Within DFT-r2SCAN, O vacancy with 2 added H atoms near the amorphous HfO₂/amorphous In₂O₃ interface (2.0 Å into the amorphous HfO2 from interface 1) (remark: one site in one model; one charge is only metastable; the passivant doesn't stay bonded at the defect; the same calculation in HSE06 missed its lab check) is found to have a defect level (+4/+2) above EV of a-In₂O₃ of 2.16 eV.